DFT results

r2SCAN meta-GGA gives ordered SrIn0.5Ga1.5 in Cm, No. 8 an elastic constant (C11) of 91.5 GPa, an elastic constant (C12) of 29.3 GPa, an elastic constant (C13) of 16.3 GPa, an elastic constant (C22) of 82.6 GPa, an elastic constant (C23) of 24.1 GPa and an elastic constant (C33) of 90.2 GPa.
r²SCAN shifted to the HSE06 gap predicts that TlAlO2 in R32, No. 155 has a refractive index at long wavelengths of 2.20, an electronic permittivity of 4.86, a refractive index at 589 nm of 2.31, a birefringence at long wavelengths of 0.076, a birefringence at 589 nm of 0.102 and a Abbe number of 15.
r2SCAN meta-GGA gives ScTa2S4 in Imm2, No. 44 a shear modulus of 62.6 GPa, a Young's modulus of 158 GPa, a Poisson ratio of 0.26, a density of 6.91 g/cm³, a hydrostatic bulk modulus of 108 GPa and a universal anisotropy index of 0.58.
r2SCAN meta-GGA predicts that YNi2RuGa4 in R-3m, No. 166 has a mean Bader basin volume (Y) of 16.8 Å³, a mean Bader basin volume (Ni) of 14.4 Å³, a mean Bader basin volume (Ru) of 16.2 Å³ and a mean Bader basin volume (Ga) of 15.8 Å³.
r2SCAN meta-GGA gives Th2Mn2Si2C in C2/m, No. 12 a nearest neighbours (Mn–C) of 1.92 Å, a nearest neighbours (Mn–Si) of 2.48 Å and a nearest neighbours (Th–C) of 2.67 Å.
r²SCAN+rVV10 gives KLi2LaSb2 in P-3m1, No. 164 a nearest neighbours (Li–Sb) of 2.76 Å, a nearest neighbours (La–Sb) of 3.33 Å and a nearest neighbours (K–Li) of 3.53 Å.
r2SCAN meta-GGA predicts that K2ScGaF6 in Fm-3m has a calculated band gap of 4.25 eV.
r²SCAN+rVV10 predicts that tin-119 Mössbauer spectra of NaTl2SnCl5 in Cmc21, No. 36 has an isomer shift against CaSnO3 or SnO2 (Sn) of 4.14 mm/s, a quadrupole splitting (Sn) of -0.56 mm/s, a field gradient Vzz (Sn) of 6.65 ×10²¹ V/m² and a field gradient's asymmetry (Sn) of 0.27.
r2SCAN meta-GGA predicts that Ta2CN in P4/mmm, No. 123 has a colour CIELAB (L*) of 94, a colour CIELAB (a*) of -3, a colour CIELAB (b*) of 11 and a colour CIELAB (C*) of 11.
r2SCAN meta-GGA gives Fe5Rh3 in Cmmm, No. 65 a calculated band gap of 0.00 eV.
r2SCAN meta-GGA gives MgIn2HfO6 in R3 a quadrupole coupling size (Hf) of 734 MHz and a highest NQR line (Hf) of 157 MHz.
r²SCAN shifted to the HSE06 gap predicts that ordered Li3As0.5P0.5 in P-6m2, No. 187 has a calculated onset above band gap of 1.57 eV, an onset of direct absorption at 10 per μm of 2.93 eV, a direct absorption at 589 nm of 0.00 per μm and an efficiency of an ideal solar cell 0.5 μm thick by direct absorption of 2.6 %.
r2SCAN meta-GGA predicts that ordered ZrCuGe0.5Si0.5P in P-4m2, No. 115 has a formation energy of -0.77 eV/atom.
r2SCAN meta-GGA gives Ti2Ge in I4/mmm, No. 139 a field gradient Vzz (Ge) of -2.52 ×10²¹ V/m², a field gradient's asymmetry (Ge) of 0.13, a quadrupole coupling size (Ge) of 11.9 MHz and a highest NQR line (Ge) of 1.98 MHz.
r²SCAN+U gives VOF2 (vanadyl difluoride) in Cc, No. 9 an other spins edge below the valence band top of 0.16 eV and an other spins edge above the conduction band bottom of 0.33 eV.
r2SCAN meta-GGA gives Ag2ZnF8 in P21/c, No. 14 a bulk over shear modulus of 2.01, a longitudinal sound speed of 3.41 km/s, a transverse sound speed of 1.86 km/s, a mean sound speed of 2.08 km/s, a Debye temperature of 260 K and a minimum lattice thermal conductivity of 0.70 W/(m K).